With RPBE//r2SCAN+rVV10, we obtain for the reaction H2(g) + Cl* → H* + HCl(g) (exchange with a surface group; the molecule's H atom bonds to the surface group's Cl atom, and the rest of the molecule stays on the surface) at a surface Al atom on otherwise uncovered (110) surface of AlAs (H on an adjacent As, 1.36 nm² surface cell) (remark: not checked against measurements) a ΔE_ads before reaction (negative if bound) of 0.05 eV and a reaction energy ΔE, separated reactants → separated products of 1.31 eV.
Calculations on adsorbed atomic C on Al-terminated Ni2Al3(10-11) with rev-vdW-DF2 yield a shortest adsorbate-to-substrate C–Al bond distance of 1.96 Å.
With LC-ωPBE-D3(BJ)/SMD//B3LYP-D4 with no outer waters, we obtain for the aqueous-phase ligand exchange between [CrO2(OH)2] and C2H5NO2 yielding [CrO3(C2H5NO2)] + H2O (ligand, in any protonation state: glycinate) (remark: not checked against measurements, and ωB97M-V/SMD's mean absolute error on binding constants is 9.3 log units) a log10 equilibrium constant (25 °C) of 3.0.
Calculations on ZnO:V (P63mc, [V] = 2.6×10²¹ cm⁻³, 6.25% of Zn sites) (periodic charge-neutral doping, pristine r2SCAN lattice constants, SOC not included) with TASK on r2SCAN geometries (remark: not checked against measurements; dopant states pin the Fermi level, so the carrier count is an estimate) yield a shift of the valence band maximum on doping, referenced to the host atomic cores of -0.038 eV, a valence-band-edge spectral weight after doping of 74 %, a percentage contribution of vanadium to the valence band maximum (VBM) of 0.2 %, an exchange splitting of the valence band maximum (minority minus majority spin) of 0.006 eV, a dopant-induced CB edge shift (host-core reference) of -0.028 eV and a spectral weight retained by the conduction band edge of 98 %.
With HSE06 ΔSCF on r2SCAN geometries, we obtain for Si on B's site next to Si on B's site in cubic BAs (F-43m) (charge 0, atom: As with 2 B at 1.99 Å and 2 Si at 2.27 to 2.28 Å, 2.3 Å from the defect) (remark: such values missed their lab check; one k-point can split like atoms by about 0.3 eV) an As 3d XPS chemical shift relative to the defect-free host of -0.61 eV.
With RPBE on r2SCAN geometries, we obtain for interstitial Cr diffusion in cubic CoSi2 (Fm-3m) (remark: not checked against measurements) a barrier to long-range 3D migration of 2.96 eV and a highest saddle-point energy along the Cr diffusion path relative to bulk Cr of 2.50 eV.
Calculations on the reaction Rh(cod)(Cp)* → Rh(cyclo[CCH2CH2CHCHCH2CH2CH])(Cp)* + H* on Rh(211) precovered with 11.2 H per nm² (1.78 nm² cell, cod: 1,5-cyclooctadiene) with harmonic transition-state theory on RPBE//rev-vdW-DF2 (remark: an adsorbate's ring lies on the surface, and has nearly left its metal; the barrier may be too high, as the path starts above the reactants' lowest state; may be too fast, as any rise to the separated fragments isn't counted; the reactant is unbound in this method, so this means little) yield a log₁₀ of the forward rate constant k_f (s⁻¹) at 200 °C of -6.1, a log₁₀ of the forward rate constant k_f (s⁻¹) at 300 °C of -2.9 and a log₁₀ of the forward rate constant k_f (s⁻¹) at 400 °C of -0.6.
With r2SCAN on HSE06 geometries, we obtain for a Zr_Al-Si_Al pair in corundum (Al2O3) (charge +1, spin 1/2, about C1 symmetry, nucleus: Al with 6 O at 1.84 to 1.98 Å, 3.66 Å from the atom with the most spin) (remark: this charge is never the stable one; the isotropic part lacks core polarization) an a_iso(²⁷Al) of 11.2 MHz and an axial part b of the aluminum-27 hyperfine interaction (A∥ = A_iso + 2b) of 0.75 MHz.
Calculations on the elementary step SiH4* → SiH3* + H* on the Co/Si-terminated CoSi(100) surface precovered by 3.2 Me-amd nm⁻² (1.56 nm² cell, Me-amd: N,N'-dimethylacetamidinate) with harmonic transition-state theory on r2SCAN+rVV10//rev-vdW-DF2 (remark: the same calculation in rev-vdW-DF2 missed its lab check on clean surfaces' barriers; the layer rearranges into a lower form than its reference; the layer has a lower arrangement that the search missed; the slab's lower magnetic state isn't used) yield a log10(k_rev/s⁻¹) at 300 °C, per site at unit coverages of 7.5.
Calculations on one NO molecule in a-TiSi2O6 (at one cell's bottleneck, in a ring of 3 Ti, 4 Si and 7 O atoms, centred 1.97 Å from the nearest atom of the undisturbed glass, closest contact N to O 2.40 Å) with transition-state theory on r2SCAN+rVV10 (remark: not checked against measurements; a learned potential made the glass; the search can miss sites where the gas takes an electron or reacts; may hold only below about 10^5 Pa; uncertain by an order of magnitude or more; a real film may be far more permeable) yield a log10 P at 25 °C for that cell (dilute-gas permeability P in mol/(m·s·Pa)) of -25.4.
With r2SCAN+rVV10//rev-vdW-DF2, we obtain for cleavage of N2H4* to 2 NH2* on Ir(111) at 1.2 EtCp nm⁻² precoverage (surface cell area 1.61 nm²) (remark: the same calculation in rev-vdW-DF2 missed its lab check on clean surfaces' barriers) an E_a from the adsorbed reactant of 0.40 eV and a reverse activation barrier from the separately adsorbed products of 1.60 eV.
Calculations on a Si dangling bond (backed by three Si, a centre of the Pb family) with added F near the interface of HfO2/SiO2 on a Si(110) substrate (0.9 Å beneath the top (110) surface of Si in contact with SiO2, interface 1) with DFT (r2SCAN) (remark: one site in one model; the site was built around H, so may be tight; a lower structure may be missing; not checked against measurements) yield a fluorine binding energy (positive when bound, relative to the free atom) for a charge-conserving reaction at q = 0 of 5.10 eV, a fluorine binding energy referenced to the free atom for a Fermi level at the silicon valence band edge (positive when bound) of 5.02 eV, an energy gained on binding a free fluorine atom when the Fermi level lies at silicon mid-gap of 5.10 eV and a binding energy relative to an isolated F atom with the Fermi level at the Si conduction band minimum (positive = bound) of 5.10 eV.
With r2SCAN with HSE06 band edges, we obtain for Br on O's site in rhombohedral LaAlO3 (R-3c) (with the pure elements as reservoirs) (remark: not converged with the cell's size; not checked against measurements) a formation energy (E_F = E_g/2) of 6.85 eV and a lowest-formation-energy charge state at midgap of 1 e.
Calculations on ZrO2 with the monoclinic P21/c structure and 6.25% cationic substitution by Sn (+2% biaxial strain relative to the polar phase's (001) plane, lowest-energy orientation for this phase, one Zr30Sn2O64 SQS cell) with r2SCAN+rVV10 (remark: not checked against measurements) yield a mean static k value at fixed strain of 19.6, a static permittivity normal to the film at fixed strain, with its long axis in the film's plane and its twofold axis in the film's plane of 22.4, an orientationally averaged ε_∞ of 4.83, a lowest principal static dielectric constant at constant strain of 16.2, a middle eigenvalue of the static dielectric tensor at fixed strain of 20.0 and a greatest principal value of the static relative permittivity tensor at zero strain change of 22.5.
With LAK on r2SCAN geometries, we obtain for a Zn atom (bonded to 4 O at 1.94 to 2.02 Å) (the lower in coupling of 2 such) in amorphous ternary oxide containing gallium and zinc in a mole ratio of 1 to 5 (pristine structure from quench run 6) (remark: such values missed their lab check; a learned potential made the glass) a ⁶⁷Zn NQCC (C_Q) of 10.7 MHz.
With r2SCAN-D4 on a saddle from the learned potential OrbMol-v2, we obtain for the oxidative addition RhCl(CO)(g) + Cl2(g) → RhCl3(CO)(g) (remark: not checked against measurements; DFT didn't confirm this saddle) a transition-state electronic energy relative to the separated reactants, triplet path of -8.5 kJ/mol.
Calculations on an O atom (bonded to 2 In, 1 Ga and 1 Zn at 1.89 to 2.24 Å) in amorphous 2:3:1 indium-gallium-zinc oxide (pristine structure from quench run 4) with r2SCAN with semicore states (remark: such values missed their lab check; a learned potential made the glass) yield a ¹⁷O C_Q of 2.95 MHz.
Calculations on the aqueous reaction of water with the GeO2 model cluster Ge(OH)3-OGe(OH)3 that breaks the Ge–O bond (1 additional explicit water molecule(s), neat water, associative pathway) with LC-ωPBE-D3(BJ)/SMD//B3LYP-D4 (remark: this method missed its lab check; the change with temperature is unreliable) yield a base-10 logarithm of the per-bond Eyring rate (s⁻¹) in neat water at 80 °C of 0.6 and a base-10 logarithm of the per-bond Eyring rate (s⁻¹) in neat water at 160 °C of 1.3.
Calculations on the band of the O-H stretch of OH bonded to Hf (one mode per cell) at the reacting site before the step O-H* + MoOCl4 → O-MoOCl3* + HCl on hydroxylated (-111)-oriented monoclinic HfO2 surface with 2.3 × 10¹⁴ terminal and 2.3 × 10¹⁴ bridging OH per cm² (cell area 1.3 nm²) with DFT (PBEsol) (remark: not checked against measurements; other bonds also changed, which the equation doesn't show) yield an infrared intensity per cell for polarization perpendicular to the surface of 10 km/mol.
Calculations on a bilayer of GaSe-type GaInS2 (S-Ga-In-S from the bottom) on HfSe2 in AbC BccB stacking (stacking listed bottom to top, anions in uppercase, layers strained to a common in-plane lattice constant) with HSE06-D3(BJ) on r2SCAN+rVV10 geometries (remark: not checked against measurements; sensitive to the layer spacing, which this method didn't relax) yield an energy relative to AbC AbbA stacking of 24.96 meV per unit cell.
With r2SCAN+rVV10, we obtain for one NH3 molecule in amorphous SiOₓ with x = 1.75 (modelled as Si40O70) (at one cell's bottleneck, in a ring of 7 Si and 7 O atoms, centred 1.78 Å from the nearest atom of the undisturbed glass, closest contact N to Si 1.93 Å, at the transition state) (remark: the glass is a bond-switching model) a 7th highest guest harmonic frequency in the frozen-host approximation of 820 1/cm, a 8th highest guest harmonic frequency in the frozen-host approximation of 740 1/cm, a 9th highest guest harmonic frequency in the frozen-host approximation of 500 1/cm, a 10th highest guest harmonic frequency in the frozen-host approximation of 320 1/cm and a 11th highest guest harmonic frequency in the frozen-host approximation of 200 1/cm.
With HSE06 ΔSCF on r2SCAN geometries, we obtain for a V_Zn-Ag_Zn pair in zinc-blende SZn (F-43m) (charge -1, atom: Zn with 3 S at 2.25 to 2.28 Å, 4.2 Å from the defect) (remark: such values missed their lab check, which had only other elements) a Zn 2p XPS chemical shift relative to the defect-free host of 0.48 eV.
With optB88-vdW//rev-vdW-DF2, we obtain for the reaction CH3CH* → CH3* + CH* on Al/Ru-terminated RuAl(110) (remark: the same calculation in rev-vdW-DF2 missed its lab check) an E_a from the adsorbed reactant of 0.96 eV.
With HSE06 on r2SCAN+rVV10 geometries, we obtain for layered hexagonal (held flat) ZnO with Ca on 8.33% of the cation sites (clamped to the wurtzite phase's (0001) plane at -1% biaxial strain, one quasi-random Zn44Ca4O48 cell) (remark: not checked against measurements) a VBM relative to the wurtzite film's VBM (anion-aligned) of 0.04 eV and a lowest unoccupied eigenvalue with the wurtzite film's set to zero (anion alignment) of 0.41 eV.